amorphous InGaZnO4 of low density (4.75 g/cm³), In atom (bonded to 5 O at 2.08 to 2.22 Å), defect-free, quenched sample 4; DFT (r2SCAN) (remark: such values missed their lab check, which had only other elements; a learned potential made the glass); C_Q (e²qQ/h) of ¹¹⁵In -268 MHz; quadrupole asymmetry parameter η 0.41